DFT results

Crystal & Method & Zr–F distance in the transition state, breaking bond [Å] & Magnitude of the imaginary frequency at the transition state in the rigid-slab approximation [1/cm] & Bader charge on the adsorbate in the transition state (net) [e] & ZPE correction to the forward barrier [eV] \\
\hline
reaction ZrF$_3$* → ZrF$_2$* + F* on Si-terminated ZrSi$_2$(021) (axes c < a < b) & rev-vdW-DF2 & 2.28 & 58 & -0.17 & -0.02 \\